DFT results

carbon at the coincidence-lattice interface between the (111) face of Ir and the (001) face of TiN, preferred interstitial site, one solute in every 1.02 nm², 16:11 surface cells coincident, 4.3° twist, TiN lattice strained by 3.6% and 0.3% / DFT-r2SCAN (remark: not checked against measurements; an idealized interface, with no sites tried inside the TiN) / impurity segregation energy, bulk Ir interstitial site as zero (negative = exothermic segregation): -2.31 eV
C at the Ir Σ3 (112)[1-10] symmetric tilt GB (fcc), energetically preferred interstitial position, 0.72 nm² of boundary area per solute atom / DFT-r2SCAN (remark: this method missed its lab check) / impurity segregation energy, bulk Ir interstitial site as zero (negative = exothermic segregation): -1.06 eV
H at the Ir(111)/TaN(0001) coincidence interface with Ta-terminated WC-type TaN, 1 solute per 1.02 nm², 16:13 surface unit cell match, twist angle 13.9°, TaN strain 2.7% and 2.7% / RPBE (remark: not checked against measurements; an idealized interface, with no sites tried inside the TaN) / ΔE_seg for the lowest-energy segregation site, bulk Ir interstitial reference (negative = attractive): -1.16 eV
interfacial C in coherently matched Ir(111)/Ru(0001), solute coverage 1 atom per 0.77 nm², 1:1 coincidence cell, 0° rotation, Ru strained 0.5% and 0.5% / RPBE (remark: not checked against measurements; an idealized interface, with no sites tried inside the Ru) / ΔE_seg for the lowest-energy segregation site, bulk Ir interstitial reference (negative = attractive): -0.44 eV